Simulation summary

| compound | system | theory | remark | free-surface segregation energy from a substitutional site in bulk CuAl2 (negative if bound) (solute on the CuAl2 fracture surface) [eV] |
|---|---|---|---|---|
| W substituting for Cu at the coincidence interface of Al-terminated θ-CuAl2(001) with Ta-terminated WC-type TaN(0001) | one solute atom per 1.08 nm², matched at 3:15 surface cells, rotated by 15°, TaN strained by 0.1% and -3.7% | r2SCAN | not checked against measurements; an idealized interface, with no sites tried inside the TaN; may depend strongly on the coverage; the host has moments that may be an artifact; the conductor would break within itself first; the fracture surfaces are metastable | -2.00 |